Computed values

When O$_{8}$Si$_{3}$Zr (space group P3m1) is calculated with PBE+U, the volume is 20.4 Å³/atom.
When RhAl3 (space group Pm-3m) (+2% uniaxial strain along [111]) is calculated with PBEsol (remark: without LO-TO splitting), the highest phonon wavenumber at q = 0 (without LO–TO splitting) is 378 cm⁻¹.
When In4YSc3N8 (space group P3m1) is calculated with LDA, the conduction-band effective mass is 0.20 m₀.
We ran PBE on Se$_{2}$Sn$_{3}$Te (space group Immm) and found that its frequency of the lowest Γ-point optical mode (negative values denote imaginary frequencies) is -56.63 cm⁻¹.
We ran r²SCAN on Au$_{6}$Cs$_{4}$S$_{5}$ (space group P31m) and found that its directionally averaged hole effective mass (harmonic mean) is 2.913 m₀.
When Ge$_{2}$MgO$_{6}$Zn (space group R3) is calculated with PBE, the conduction-band effective mass is 0.28 m₀.
We ran PBEsol on Co$_{3}$Fe$_{4}$Pt (space group Cmmm) (-1% [010] uniaxial strain) and found that its volume is 11.6 Å³/atom.
When GeSiTiZr (space group Pm) is calculated with MACE-MPA-0 (machine-learned potential), the G$_{Hill}$ is 84.82 GPa and the E$_{Hill}$ is 213.3 GPa.
We ran PBEsol on W2MoO9 (space group Cmmm) (-1.5% uniaxial strain along [010]) and found that its longest W bond length in the first coordination shell is 1.913 Å and its ⟨ε$_{⊥}$⟩ is 0.209 %.
We ran MACE-MPA-0 (machine-learned potential) on half-Heusler NiSbSc and found that its G$_{Hill}$ is 66.50 GPa, its E$_{Hill}$ is 168.3 GPa, its C$_{11}$ is 208.5 GPa, its C$_{12}$ is 75.07 GPa, its C$_{44}$ is 66.38 GPa and its Poisson's ratio (Voigt–Reuss–Hill average) is 0.265.
We ran PBE+D3(BJ) on FHg$_{2}$N (space group R3m) and found that its N(E) within ~0.2 eV of E$_{F}$ is 0.295 states/eV per atom and its average Fermi velocity is 2.796 10⁵ m/s.
When Al$_{4}$As$_{3}$Sb (space group P$\bar{4}$3m) is calculated with HSEsol, the theoretical minimum vertical band gap is 1.323 eV.